Task: estimate the evGW0@r²SCAN result for the point defect V_Te^{0} (site 2 of 5) in Zn4CdTe5 (Cm) (30-atom cell).
Answer: calculated widest gap in the density of states around EF 2.662 eV and calculated HOMO-LUMO gap 2.662 eV

Q: What does B3LYP give for the point defect V_Hg^{0} in HgCdGeSe4 (I-4) (35-atom cell) (remark: doubtful)?
A: The calculated widest gap in the density of states around EF is 1.379 eV.

Q: What does DFT-PBEsol give for the point defect V_O^{0} (site 2 of 7) in CrCaP2O7 (P-1) (44-atom cell) (remark: not the ground state)?
A: The calculated widest gap in the density of states around EF is 0.959 eV and the calculated HOMO-LUMO gap is 0.959 eV.

Task: estimate the hybrid DFT (HSE06) result for In2AlP3 (P3m1).
Answer: calculated widest gap in the density of states around EF 1.980 eV and calculated HOMO-LUMO gap 1.980 eV

Q: What does DFT-PBEsol give for IrLa6O12 (R-3)?
A: The calculated widest gap in the density of states around EF is 2.492 eV and the calculated HOMO-LUMO gap is 0.573 eV.

Task: estimate the DFT (LDA) result for Al3Ga3As5Sb (Pm).
Answer: calculated widest gap in the density of states around EF 0.206 eV and calculated HOMO-LUMO gap 0.206 eV

Q: What does hybrid DFT (HSE06) give for I substituting for Se in La2OSeF2 (R-3m) (1 in 6) (remark: doubtful: a hybrid seldom loses a moment, so this one has probably kept a false state from its start)?
A: The calculated widest gap in the density of states around EF is 3.333 eV, the calculated HOMO-LUMO gap is 0.000 eV, the net μ_spin per cell is 0.000 Bohr magnetons and the max. atomic spin moment ms is 0.000 Bohr magnetons.

Q: What does hybrid DFT (HSE06) give for VTiO4 (Pca21) (remark: doubtful: the cells may differ in a second way, such as a distortion that only some of them made, so their differences needn't come from the stated change)?
A: The calculated widest gap in the density of states around EF is 2.442 eV and the calculated HOMO-LUMO gap is 2.442 eV.